Formula, System, Method, Remark, d(H–Cl) of the reacting pair at the TS [Å], d(Mo–O) of the reacting pair at the TS [Å], "Reacting O-H distance at the transition state, shortest of 3 [Å]", "Transition-state O···H separation, maximum of 3 reacting pairs [Å]", d(Mo–Cl) of the reacting pair at the TS [Å]
"OH-terminated α-cristobalite SiO2(101) (single silanols, 4.9 OH/nm²)", "reaction O-H* + MoCl5 → O-MoCl4* + HCl at a full inhibitor layer of (dimethylamino)trimethylsilane (bound by SiMe3(NMe2) + H* → SiC3H9* + C2H7N; 2.5 per nm²), less one molecule per cell,, cell footprint 1.63 nm²", r2SCAN+rVV10, an unconfirmed saddle, 1.86, 1.98, 1.01, 1.72, 2.52